r²SCAN+rVV10//rev-vdW-DF2 predicts that the reaction MoF5* → MoF4* + F* on Mo(110) precovered with 23.2 B per nm² (1.12 nm² cell) (remark: the same calculation in rev-vdW-DF2 missed its lab check on clean surfaces' barriers; an adsorbed state may be short-lived; a ligand has nearly left the adsorbed molecule; the saddle has no imaginary mode on a rigid slab) has a reverse activation barrier from the separately adsorbed products of 1.48 eV.
HSE06 hybrid DFT predicts that an As–N defect pair (As_Si–N_i) in silicon (Si) (charge +1, spin 1/2, about C1 symmetry, nucleus: Si with 1 N at 1.74 Å and 3 Si at 2.29 to 2.63 Å, with the most spin) (remark: this charge is never the stable one; the isotropic part lacks core polarization) has a ²⁹Si Fermi contact term of -176 MHz and an anisotropic ²⁹Si hyperfine constant b (A∥ = a + 2b) of -49.6 MHz.